Computed values

r²SCAN gives Sr₅In₆ (space group P6̄m2, #187) an imaginary part of the interband dielectric function at 0.5 eV of 78, an imaginary part of the interband dielectric function at 0.75 eV of 40, an imaginary part of the interband dielectric function at 1 eV of 28, an imaginary part of the interband dielectric function at 1.25 eV of 30, an imaginary part of the interband dielectric function at 1.5 eV of 23 and an imaginary part of the interband dielectric function at 2 eV of 16.

r²SCAN predicts that EuAuAs (space group P6₃/mmc, #194) has an imaginary part of the interband dielectric function at 0.5 eV of 25, an imaginary part of the interband dielectric function at 0.75 eV of 22, an imaginary part of the interband dielectric function at 1 eV of 14, an imaginary part of the interband dielectric function at 1.25 eV of 8.8, an imaginary part of the interband dielectric function at 1.5 eV of 7.6 and an imaginary part of the interband dielectric function at 2 eV of 13.

r²SCAN gives ScIrZn₂ (space group Pmmn, #59) an imaginary part of the interband dielectric function at 3 eV of 18 and an imaginary part of the interband dielectric function at 5 eV of 8.8.

r²SCAN gives Ag₇Al₂ (space group P3̄m1, #164) an imaginary part of the interband dielectric function at 0.5 eV of 27, an imaginary part of the interband dielectric function at 0.75 eV of 18, an imaginary part of the interband dielectric function at 1 eV of 5.7, an imaginary part of the interband dielectric function at 1.25 eV of 2.8, an imaginary part of the interband dielectric function at 1.5 eV of 1.6 and an imaginary part of the interband dielectric function at 2 eV of 0.72.